According to r²SCAN+rVV10//rev-vdW-DF2, the reaction Ni(CH2CHCH2)(Cp)* + H* → Ni(Cp)* + CH3CHCH2* on Ni/Si-terminated NiSi(111) (remark: this method puts whole depositions too far uphill) has a reaction energy at infinite separation of the adsorbed species of -2.17 eV. According to optB88-vdW//r²SCAN+rVV10, the reaction Hf(OtBu)4 → C16H35HfO4* + H* (by C-H scission; Hf(OtBu)4 = tetrakis(tert-butoxo)hafnium) on bare Pt(111) surface (1.67 nm² supercell) (remark: not checked against measurements; its electronic state is in doubt) has a ΔEr for forming the adsorbed products from the non-interacting reactants of -2.23 eV.